r²SCAN gives LiReN2 [P63/mmc] an energy released on O₂ uptake of 4.66 eV per molecule and a first-step O₂ uptake by mass of 28.9 %.